DFT results

At the PBEsol on r2SCAN geometries level, interstitial H (1.7 Å into the monoclinic HfO2(010) from the electrode's outer plane; nearest its centre are H at 0.0 Å, Ti at 1.8 Å and Hf at 2.1 Å) in a stack of (010)-oriented monoclinic HfO2 between two (001)-oriented TiN electrodes (remark: atoms' shifts narrowly missed their lab check; one small model of the interface; the stack has a lower, rebuilt form; includes a wider rearrangement of the stack; atoms move off their sites) shows an initial-state Ti 2p binding-energy shift caused by the defect (one atom 1.8 Å from the defect's centre) of -0.28 eV, an initial-state Hf 4f binding-energy shift caused by the defect (one atom 2.1 Å from the defect's centre, the lower in value of 2 sorts there) of 0.47 eV, an initial-state Hf 4f binding-energy shift caused by the defect (one atom 2.1 Å from the defect's centre, the higher in value of 2 sorts there) of 0.56 eV, an initial-state O 1s binding-energy shift caused by the defect (one atom 2.1 Å from the defect's centre) of -0.73 eV, an initial-state Hf 4f binding-energy shift caused by the defect (one atom 2.4 Å from the defect's centre) of -0.07 eV and an initial-state N 1s binding-energy shift caused by the defect (one atom 2.5 Å from the defect's centre) of -0.11 eV.
According to PBEsol on r2SCAN geometries, N on O's site (1.4 Å outside the electrode's outer plane that the polarization points away from; nearest its centre are N at 0.0 Å, Ti at 2.1 Å and Ti at 2.1 Å) in a stack of orthorhombic Hf0.5Zr0.5O2 thin film between (111)-oriented TiN electrodes (remark: atoms' shifts narrowly missed their lab check; one small model of the interface; the stack's own moments are left out) has an initial-state Ti 2p binding-energy shift caused by the defect (mean over 2 atoms 2.1 Å from the defect's centre) of -0.07 eV, an initial-state Hf 4f binding-energy shift caused by the defect (one atom 2.1 Å from the defect's centre) of -0.26 eV, an initial-state Ti 2p binding-energy shift caused by the defect (one atom 2.3 Å from the defect's centre) of -0.04 eV, an initial-state Hf 4f binding-energy shift caused by the defect (one atom 2.3 Å from the defect's centre) of -0.22 eV, an initial-state O 1s binding-energy shift caused by the defect (mean over 2 atoms 2.8 Å from the defect's centre) of -0.01 eV and an initial-state O 1s binding-energy shift caused by the defect (one atom 2.9 Å from the defect's centre) of -0.02 eV.